ZrWSe5 [I4mm] / DFT (PBEsol) / ΔHf -0.1 eV/atom
Sr [Im-3m], -0.8% biaxial strain in the (001) plane / PBEsol+SOC / DOS near EF (about ±0.2 eV) 1.135 states/eV per atom
Ag2CaNI [P4/mmm], same cell size and shape as Na2CaNI / LAK / theoretical band gap 0.0 eV
Cs2FeGaS4 [C2] / WC / magnetic moment per atom 0.0 μB/atom